First-principles data

| Compound | Space group | Case | Functional | Remark | Result |
|---|---|---|---|---|---|
| ordered Hf₀.₅Zr₀.₅O₂ | P2₁/m | - | GGA-PBE | doubtful | harmonic average of the effective mass of holes over crystal directions 1.191 m₀ |
| ordered Sn₀.₁Ge₀.₆Si₀.₃ | Cm | under uniaxial strain of +2.4% in the [100] direction, other dimensions fixed | GGA-PBEsol | - | E_strain 5.927 meV per atom; stress along the uniaxial loading direction (positive for tension) 3.373 GPa |